Calculated properties

With rev-vdW-DF2, we obtain for Ir7Nb (Fm-3m) a DOS within ~0.2 eV of E_F of 0.792 states/eV per atom.
With LDA, we obtain for TaB (Cmcm) a DOS within ~0.2 eV of E_F of 0.209 states/eV per atom and a Fermi velocity averaged over the Fermi surface of 6.672 10⁵ m/s.
Calculations on SrMgZnGa2 (I-4m2) (+1.5% biaxial strain in the (110) plane, other dimensions held) with PBEsol yield a DOS within ~0.2 eV of E_F of 0.437 states/eV per atom, an energy difference ΔE with respect to the unstrained lattice of 3.483 meV per atom and an average of the two in-plane principal stresses (tension taken as positive) of 1.682 GPa.
With r²SCAN, we obtain for L12 Pd3Pt (Pm-3m) (under biaxial strain of -1% in the (001) plane) a DOS within ~0.2 eV of E_F of 1.781 states/eV per atom, an energy difference ΔE with respect to the unstrained lattice of 1.514 meV per atom and an average of the two in-plane principal stresses (tension taken as positive) of -1.805 GPa.
Calculations on GaAuNi2 (Fm-3m) with HSE06 yield a DOS within ~0.2 eV of E_F of 0.382 states/eV per atom and a Fermi velocity averaged over the Fermi surface of 8.461 10⁵ m/s.
With PBEsol+SOC, we obtain for Al2CoLaLi (P4/mmm) a DOS within ~0.2 eV of E_F of 0.556 states/eV per atom.
With r2SCAN+SOC, we obtain for ZnNiLa2 (Amm2) (+3% biaxial strain in (001), no Poisson relaxation) a DOS within ~0.2 eV of E_F of 0.900 states/eV per atom and a Fermi velocity averaged over the Fermi surface of 2.414 10⁵ m/s.
Calculations on ZnCu3Sc2Mg2 (P-4m2) with rev-vdW-DF2 yield a DOS within ~0.2 eV of E_F of 0.662 states/eV per atom.
Calculations on Pt2CoCr (P4/mmm) with PBEsol (remark: doubtful) yield a DOS within ~0.2 eV of E_F of 0.997 states/eV per atom, a Fermi velocity averaged over the Fermi surface of 3.176 10⁵ m/s, a spin polarisation in the vicinity of the Fermi level of 87.60 % and a maximum local spin moment of 2.579 μB.
Calculations on RhIr2Mg6 (P-3m1) with LDA yield a DOS within ~0.2 eV of E_F of 0.327 states/eV per atom.
Calculations on ordered Ba2Zn0.5Cd0.5 (Cmmm) (under biaxial strain of -3% in the (001) plane) with r2SCAN+SOC yield a DOS within ~0.2 eV of E_F of 1.013 states/eV per atom, an energy difference ΔE with respect to the unstrained lattice of 8.305 meV per atom and an average of the two in-plane principal stresses (tension taken as positive) of -1.017 GPa.
With r²SCAN, we obtain for A15 PtCr3 (under 4.5 GPa) a DOS within ~0.2 eV of E_F of 1.413 states/eV per atom.